First-principles data

Task: estimate the r²SCAN result for the (110) surface of Fe7InN2 (space group Fm-3m).
Answer: surface energy 1.65 J/m2

Q: What does r2SCAN+rVV10 give for the (114) facet of Ni5Cu2Sb (space group #139) (non-spin-polarized)?
A: The surface energy is 1.95 J/m2.

Q: What does Boltzmann equation in PET-MAD, on a structure that the potential relaxed and DFT didn't give for InAsO3 (space group Pnma) (temperature: 300)?
A: The mean lattice thermal conductivity at 300 K by the Boltzmann equation in a learned potential is 9.11 W/(m K), the lattice thermal conductivity in its best direction at 300 K by the Boltzmann equation in a learned potential is 9.82 W/(m K), the lattice thermal conductivity in its worst direction at 300 K by the Boltzmann equation in a learned potential is 7.91 W/(m K), the ratio of the best direction's lattice thermal conductivity to the worst's at 300 K by the Boltzmann equation in a learned potential is 1.24, the mean lattice thermal conductivity with one isotope of each element at 300 K by the Boltzmann equation in a learned potential is 9.11 W/(m K) and the mean width of the phonons, as a share of their frequency, at 300 K by the Boltzmann equation in a learned potential is 1.73 %.

Q: What does HSE give for BaYCuS3 (space group #63)?
A: The lattice thermal conductivity in its best direction at 300 K by the Boltzmann equation in HSE06 is 3.50 W/(m K) and the share of the lattice thermal conductivity in HSE06 at 300 K that is left in grains of 50 nm is 67.5 %.

Q: What does r2SCAN with the gap of HSE06, with independent particles give for perrierite-type Sr4Ti5Si4O22 (space group #12)?
A: The film's extinction coefficient k at 633 nm is 0.00 and the film's refractive index n at 633 nm is 1.98.

Task: estimate the GW (G0W0 from r2SCAN) result for PbGe3Se4 (space group #6) (start: r²SCAN).
Answer: calculated band gap 1.31 eV

Task: estimate the HSE result for Zr2TiO6 (space group #136).
Answer: energy of formation -3.40 eV/atom

Q: What does full matrix elements in PBEsol, on HSE06's bands give for NaNdO2 (space group #141)?
A: The electron mobility from full matrix elements is 86 cm²/(V s).